First-principles data

Calculations on trigonal ordered GaTe0.5S0.5 (P-3m1) (17% unlike-species pairs, P-3m1 ordering) with DFT (LDA) yield an energy relative to the P-3m1 order with 0% unlike pairs of 0.180 meV/atom.

Calculations on trigonal TaPtSe4 (P-3m1) (50% unlike-species pairs, P-3m1 ordering) with LAK (remark: doubtful: it includes the strain energy of another functional's geometry) yield an energy relative to the P-3m1 order with 0% unlike pairs of 58.93 meV/atom.

With DFT (LDA), we obtain for hexagonal ScTiPbN (P6_3mc) (remark: doubtful: it includes the strain energy of another functional's geometry) an energy relative to the P-3m1 order with 0% unlike pairs of 9.730 meV/atom.